When KI (space group Pm-3m) is calculated with r2SCAN+rVV10 shifted to the HSE06 gap, the direct optical absorption onset E_onset at 10 μm⁻¹ is 5.57 eV, the linear absorption coefficient (direct transitions, 589 nm) is 0.00 per μm and the ideal PCE at 0.5 μm absorber thickness (direct transitions only) is 0.0 %.
We ran r2SCAN shifted to the HSE06 gap on cubic CaTa₂O₆ and found that its direct optical absorption onset E_onset at 10 μm⁻¹ is 4.70 eV, its linear absorption coefficient (direct transitions, 589 nm) is 0.00 per μm and its ideal PCE at 0.5 μm absorber thickness (direct transitions only) is 0.0 %.